Computed values

Within r²SCAN+rVV10, BuPO3H2 adsorbed on amorphous SiO2 with 4.1 F per nm² (intact molecule, surface coverage 0.69 nm^-2) (remark: one small patch, and a learned potential made the glass; the surface is metastable, as it has a lower form) is found to have a substrate deformation energy E_def,sub of 2.61 eV, an adsorbate preparation energy of 0.58 eV, an interaction energy between the deformed adsorbate and the deformed surface of -4.59 eV and an adsorption energy contribution from nonlocal vdW correlation of -0.59 eV.
Mg-doped wurtzite ZnO with Mg on 16.7% of cation sites ((0001) film, +2% biaxial strain, one Zn₄₀Mg₈O₄₈ SQS, single-domain) was studied in r2SCAN (remark: not checked against measurements), where its stiffness tensor element c11 equals 201 GPa, its stiffness tensor element c12 equals 114 GPa, its stiffness tensor element c13 equals 104 GPa, its stiffness tensor element c33 equals 166 GPa and its stiffness tensor element c44 equals 46 GPa.